Simulation summary

| Compound | Space group | Functional | Remark | Result |
|---|---|---|---|---|
| LiScSeTe | No. 160 | DFT (PBEsol) | - | average volume per atom 28.4 Å^3/atom |
| Ba2Ca2SbBiS | I4mm | vdW-DF | doubtful: it includes the strain energy of another functional's geometry | ΔEf -1.54 eV/atom |